Computed values

crystal  space group  system  functional  result
Ti2Fe4SnC  P4/mmm  under 4 GPa pressure  PET-OMat-S (machine-learned potential)  volume 12 Å³/atom
Co2BeGa  Fm-3m  same cell size and shape as Co2MnGa  MS2  mean Fermi velocity 5.797 10⁵ m/s; largest spin moment on one atom 0.000 μB
KTlI2  P-3m1  -  RPBE  bulk modulus 11 GPa
Pb4SnS4Se  R3m  -  SevenNet-l3i5 (machine-learned potential)  volume 27 Å³/atom